Simulation summary

C15H18ClNO4S (P2_1, No. 4) | r2SCAN+rVV10 | EFG Vzz (N) -10.9 ×10²¹ V/m² | EFG asymmetry parameter η at the N site 0.08 | absolute value of eQV_zz/h at the nitrogen nucleus 5.38 MHz | position of the highest-frequency peak in the nitrogen NQR spectrum 4.14 MHz | EFG Vzz (S) -27.1 ×10²¹ V/m² | EFG asymmetry parameter η at the S site 0.59
LaRh2O6 (P-31m) | r2SCAN meta-GGA | calculated VBM–CBM gap 0.18 eV
Cu3CrTe2S2 (Cmm2, No. 35) | r2SCAN meta-GGA | Cu-3d N(EF) per eV per Cu atom 0.14 | Cr-3d N(EF) per eV per Cr atom 0.71 | Te-5s N(EF) per eV per Te atom 0.004 | Te-5p N(EF) per eV per Te atom 0.31 | S-3p N(EF) per eV per S atom 0.15
Ca3PdSn5 (P-62m, No. 189) | r2SCAN meta-GGA | resistivity × MFP, worst axis 25.1 ×10⁻¹⁶ Ω m²
LiBa2ReN4 (P2_1/m, No. 11) | r2SCAN meta-GGA | EFG Vzz (Li) 0.35 ×10²¹ V/m² | EFG asymmetry parameter η at the Li site 0.10 | absolute value of eQV_zz/h at the lithium nucleus 0.337 MHz | position of the highest-frequency peak in the lithium NQR spectrum 0.169 MHz | EFG Vzz (Re) 3.25 ×10²¹ V/m² | EFG asymmetry parameter η at the Re site 0.59
Nb3B4 (Immm, No. 71) | r2SCAN meta-GGA | G 214 GPa | Young's modulus 513 GPa | Poisson ratio (ν) 0.20 | ρ 7.30 g/cm^3 | bulk modulus B 284 GPa | universal anisotropy 0.10; vs experimental value: density = 7.3 g/cm³
SrLa2ZrO6 (R3, No. 146) | r2SCAN meta-GGA | effective mass of electrons 0.91 m_e
Ti6CoRh (I4/mmm, No. 139) | r2SCAN meta-GGA | nearest-neighbour bond length d(Ti–Co) 2.64 Å | nearest-neighbour bond length d(Ti–Rh) 2.64 Å | distance between nearest titanium atoms 2.82 Å
TlYMnSe3 (Cmcm, No. 63) | r2SCAN+rVV10 | electron effective mass along the c axis 1.4 m_e | electron mass parallel to the a-axis 3.9 m_e | electron effective mass along [010] 4.0 m_e
TlMg2InCl6 (C2/c, No. 15) | r2SCAN+rVV10 | EFG Vzz (In) 1.68 ×10²¹ V/m² | EFG asymmetry parameter η at the In site 0.55 | absolute value of eQV_zz/h at the indium nucleus 31.3 MHz | position of the highest-frequency peak in the indium NQR spectrum 5.08 MHz
Ca3Zn9Ge2 (Immm, No. 71) | r2SCAN meta-GGA | avg. Bader vol. (Ca) 13.9 Å³ | avg. Bader vol. (Zn) 18.9 Å³ | avg. Bader vol. (Ge) 23.1 Å³
Pb2Zn3(PO4)2(TeO3)2 (P2_1/c, No. 14) | r2SCAN meta-GGA | electron effective mass mn* (density of states) 0.51 m_e | conduction band effective density of states Nc at 300 K 9.1e+18 cm^-3 | ΔE to next CB 0.54 eV | hole effective mass 2.7 m_e | density of states effective mass of holes 3.0 m_e | Nv at 300 K 1.3e+20 cm^-3